According to PBEsol ΔSCF on HSE06 geometries, a Si atom (bonded to 4 Si at 2.35 to 2.51 Å; 4.2 Å from the defect's centre; 6.7 Å into the Si from the interface) at interstitial H (charge -1; 9.1 Å into the Si from the interface) in a stack of atomistic model 2 of SiO2 on the (001) surface of silicon (remark: atoms' shifts narrowly missed their lab check; one small model of the interface; the frozen core made Si's shifts 12% too large in test molecules) has a core-level Si 2p binding-energy shift (relative to the same atom without the defect) of -0.61 eV, an initial-state part of the Si 2p shift (relative to the same atom without the defect) of -0.52 eV and a final-state (screening) part of the Si 2p shift (relative to the same atom without the defect) of -0.09 eV.